CsInTe₂ [I4̄2d] | r2SCAN meta-GGA | formation energy per atom: -0.9 eV atom⁻¹
LiAgAl₂S₄ [P2₁] | r2SCAN+rVV10 | computed bandgap: 3.3 eV
CsTiCl4 [P4/mmm] | r2SCAN+U+rVV10 | V/N: 31 Å³/atom
Mn₄NI₅ [I4̄] | r2SCAN+U+rVV10 | ρ: 4.48 g cm⁻³
CdTe [P6₃/mmc] | r2SCAN+rVV10 | net magnetization: 0.0 μB/atom
CdIn₂Se₄ [I4̄2m] | r2SCAN+rVV10 | V/N: 28 Å³/atom
MoSeBr [F4̄3m] | HSE06+D3 | computed E_g^dir: 1.78 eV | ρ: 6.83 g cm⁻³ | energy above the convex hull of competing phases: 20 meV per atom
Rb₂BeMnF₆ [Fm3̄m] | r2SCAN meta-GGA | maximum magnetic moment on an individual atom: 4.29 μB | magnetization: 0.00 T | energetic preference for ferromagnetism over the lowest-lying alternative ordering: -1 meV per magnetic atom